Simulation summary

Task: estimate the r2SCAN+rVV10 result for HBr adsorbate on NH₂-modified α-cristobalite SiO₂(101) (NH₂: 4.9 nm⁻²) (molecular adsorption, coverage 0.61 nm⁻²) (remark: the surface is metastable, as it has a lower form; at best metastable, as a reacted form is lower in r2SCAN+rVV10).
Answer: d_min(H···O) for Br-H···O hydrogen bonds donated by the adsorbate 1.87 Å and largest Br-H bond length change upon adsorption 0.031 Å

Q: What does r2SCAN+rVV10 give for EtOH adsorbed on Si(111), with one OH on each top Si atom (molecular adsorption, coverage 0.87 nm⁻²) (remark: an idealized termination)?
A: The shortest O-H···O hydrogen bond length, from the adsorbate's H to the acceptor is 1.69 Å, the largest O-H bond length change upon adsorption is 0.027 Å and the largest C-O bond length change upon adsorption is 0.013 Å.